Simulation summary

According to r2SCAN+rVV10, C₁₈H₂₀CuN₆O₁₄ in P1̄ has an E_form of -0.3 eV atom⁻¹.